Within Boltzmann equation in r²SCAN, MgIr2Se4 (space group Fd-3m, no. 227) (temperature: 300) is found to have a mean lattice thermal conductivity in r2SCAN at 300 K of 18.2 W/(m K), a lattice thermal conductivity in its worst direction at 300 K by the Boltzmann equation in r2SCAN of 18.19 W/(m K), a ratio of the best direction's lattice thermal conductivity to the worst's at 300 K by the Boltzmann equation in r2SCAN of 1.00, a mean width of the phonons, as a share of their frequency, at 300 K by the Boltzmann equation in r2SCAN of 0.29 % and a share of the lattice thermal conductivity that is tunnelling between modes at 300 K by the Boltzmann equation in r2SCAN of 1.07 %.
Within r²SCAN+U+rVV10, the (001) surface of K5MnZrTaO5F6 (space group P4/nmm) is found to have a surface energy of 0.3 J/m².
LiVSe2 (space group P63/mmc, no. 194) (temperature: 300) was studied in Boltzmann equation in r²SCAN, where its mean width of the phonons, as a share of their frequency, in r2SCAN at 300 K equals 2.5 % and its share of the lattice thermal conductivity that is tunnelling between modes at 300 K by the Boltzmann equation in r2SCAN equals 1.65 %.
Na4F (space group Cmcm) was studied in DFT (r2SCAN), where its volume equals 29 Å³ per atom.
Within DFT (r2SCAN), Mg3Ta6O11 (space group P-3m1) is found to have a mean linear thermal expansion at 300 K in the full quasi-harmonic approximation by r2SCAN of 5.4 10⁻⁶/K, a share of the positive part of the expansion at 300 K that modes with a negative Grüneisen parameter cancel, by r2SCAN of 1 % and a ratio of the lattice thermal conductivity to the linear expansion at 300 K in r2SCAN of 3.22 MW/m.
Within DFT (r2SCAN), the (310) facet of ZrNb9 (space group P4/m, no. 83) is found to have a work function of 4.5 eV.
Within derived from Boltzmann transport at a constant relaxation time (r²SCAN's bands fitted to HSE06's, with spin-orbit coupling), and from Boltzmann transport with scattering in proportion to the density of states (r²SCAN's bands fitted to HSE06's, with spin-orbit coupling), ordered Sn0.75Ge0.25 (space group Pmn21, no. 31) (temperature: 300, bands: hse06) is found to have a Seebeck coefficient without doping at 300 K on which both models agree of -29 μV/K.
Sr3PbO4 (space group Pm-3m, no. 221) was studied in hybrid DFT (HSE06), where its complexity factor of the holes in HSE06 equals 0.9, its hole mass in HSE06, in the lightest direction equals 0.15 mₑ, its hole mass in HSE06, in the heaviest direction equals 0.15 mₑ, its assured complexity factor of the holes in HSE06 equals 0.9 and its assured density-of-states mass of the holes in HSE06 equals 0.14 mₑ.
Within DFT (r2SCAN), Ba8Al16O31 (space group P312, no. 149) is found to have an energy of formation of -3.3 eV per atom.
Within r²SCAN+rVV10, RuN3F2 (space group P-1, no. 2) is found to have a shear modulus of 11 GPa and a Young's modulus of 28 GPa.
Ca3In4O8 (space group I4/mmm, no. 139) was studied in DFT (r2SCAN), where its least plasma energy over polarisations equals 3.70 eV, its ratio of the second-greatest to the greatest of the three principal plasma energies equals 0.92, its share of sunlight that a flat surface absorbs equals 44 %, its transmittance of daylight through a film 10 nm thick equals 98 %, its plasmonic quality −ε1/ε2 at 633 nm equals 1.35 and its reflectance at 633 nm equals 52 %.
TiV2AlC2 (space group P63/mmc, no. 194) was studied in DFT (r2SCAN), where its net moment equals 0.0 μB per atom.
Within r²SCAN+rVV10, the (11-22) facet of K2CuZnSb2 (space group P-6m2, no. 187) is found to have a work function of 3.6 eV.
Within DFT (r2SCAN), Ca2FeMo3O12 (space group I41/a, no. 88) is found to have a largest atomic moment of 3.53 μB, a magnetisation of 0.00 T and a lead of parallel spins over the best other order of -4 meV per magnetic atom.
La4Os6O19 (space group I23, no. 197) was studied in DFT (r2SCAN), where its largest atomic moment equals 0.63 μB, its magnetisation equals 0.06 T, its size of the spin polarisation at Fermi level equals 94 % and its lead of parallel spins over the best other order equals -29 meV per magnetic atom.
Within DFT (r2SCAN), Lu3Al2B3O12 (space group Ia-3d, no. 230) is found to have a shear modulus of 153 GPa and a Young's modulus of 378 GPa.
Within r²SCAN, for the best-conducting or the mean polarisation, Ca4Ti2Ta3N9 (space group P2/m, no. 10) (remark: above a zero of ε1 at 1.85 eV that is too damped to count) is found to have an energy of the lowest plasmon for the best-conducting or the mean polarisation of 14.13 eV.
Within DFT (r2SCAN), Ti3O (space group R-3c) is found to have a spin polarisation of the current, negative for the minority spin of 0.00 %, a lowest plasma frequency of any direction of 1.72 eV, a highest plasma frequency of any direction of 2.48 eV, a resistivity times mean free path of 28.6 10⁻¹⁶ Ω m², a resistivity times mean free path, along the best axis of 17.6 10⁻¹⁶ Ω m² and a resistivity times mean free path, along the worst axis of 41.6 10⁻¹⁶ Ω m².
Sr4TiMo3O12 (space group P4/mmm) was studied in DFT (r2SCAN), where its calculated band gap equals 0.0 eV.
Within DFT (r2SCAN), the (31-1) surface of Ti2Tc2C3 (space group C2/m) is found to have a work function of 4.0 eV.
Mg3BiN (space group P63/mmc, no. 194) was studied in Meep, on r²SCAN, where its wire-grid extinction ratio at 365 nm equals 41.6 dB and its wire-grid transmittance at 365 nm equals 62 %.
Within r²SCAN+rVV10, the (111) facet of Ba2ZrTe2Se2 (space group Pbam, no. 55) is found to have a surface energy of 0.6 J/m².
Within Boltzmann equation in PET-MAD, on a structure that the potential relaxed and DFT didn't, Be2SiS4 (space group I-42m, no. 121) (temperature: 300) is found to have a share of the lattice thermal conductivity that is tunnelling between modes at 300 K by the Boltzmann equation in a learned potential of 0.39 %, a share of the heat-carrying phonons' scattering that is by four-phonon collisions at 300 K by the Boltzmann equation in a learned potential of 4.1 %, a free path beyond which half of the heat is carried at 300 K by the Boltzmann equation in a learned potential of 120.4 nm, a lattice thermal conductivity along a at 300 K by the Boltzmann equation in a learned potential of 32.27 W/(m K), a lattice thermal conductivity along b at 300 K by the Boltzmann equation in a learned potential of 32.27 W/(m K) and a lattice thermal conductivity along c at 300 K by the Boltzmann equation in a learned potential of 47.53 W/(m K).
Within DFT (r2SCAN), Ti2GeO6 (space group P42/mnm, no. 136) is found to have a density of 4.84 g/cm³, an energy above competing phases of 33 meV/atom and a cohesive energy of 6.14 eV/atom.